Calculated properties

Q: What does r²SCAN+rVV10 give for InTeBr [Pnnm]?
A: The density-of-states mass of the electrons is 0.24 mₑ, the electron mass in the lightest direction is 0.18 mₑ, the electron mass in the heaviest direction is 0.36 mₑ, the electrons' distance to the next band at their edge is 0.64 eV, the density-of-states mass of the holes is 1.75 mₑ and the hole mass in the lightest direction is 0.66 mₑ.